Simulation summary

Q: What does TASK give for N on O's site near the interface of amorphous HfO2 on amorphous In3GaZn2O8 (0.5 Å into the amorphous In3GaZn2O8 from interface 1) (remark: one site in one model; a metastable level in HSE06; the glass itself may hold the carrier; includes a wider rearrangement of the stack; the same calculation in HSE06 missed its lab check)?
A: The (+3/+2) charge transition level above the a-In3GaZn2O8 VBM is 1.53 eV and the (+2/+1) charge transition level above the a-In3GaZn2O8 VBM is 0.71 eV.

Q: What does TASK give for substitutional N on an O site with added H near the amorphous Al2O3/amorphous In3GaZn2O8 interface (2.4 Å into the a-In3GaZn2O8 from interface 1) (remark: one site in one model; a metastable level in HSE06; the glass itself may hold the carrier; the passivant doesn't stay bonded at the defect; includes a wider rearrangement of the stack; its depth differs with its charge; the same calculation in HSE06 missed its lab check)?
A: The (+5/+4) charge transition level above the a-In3GaZn2O8 VBM is 0.72 eV and the (+4/+3) charge transition level above the a-In3GaZn2O8 VBM is 0.74 eV.